Dy₅Hg₂Bi (I4/mcm) | r²SCAN | formation energy per atom -0.62 eV atom⁻¹
TiNiGa (P-62m) | r²SCAN | formation energy per atom -0.58 eV atom⁻¹
ScMg₂Sn (I4/mmm) | r2SCAN+rVV10 | formation energy per atom -0.27 eV atom⁻¹
Y₂Mg₃ (I4/mmm) | r²SCAN | formation energy per atom -0.08 eV atom⁻¹
Cu₂Al (I4/mmm) | r²SCAN | formation energy per atom -0.22 eV atom⁻¹ [experiment: Cu2Al (phase not stated): formation enthalpy = -16.5 kcal/mol (298 K)]
TlBiP2Se6 (P21/c) | r2SCAN+rVV10 | formation energy per atom -0.30 eV atom⁻¹
Ba2UN3 (C2/c) | r²SCAN | formation energy per atom -1.18 eV atom⁻¹
HfGeTe₄ (Cmc2₁) | r2SCAN+rVV10 | formation energy per atom -0.53 eV atom⁻¹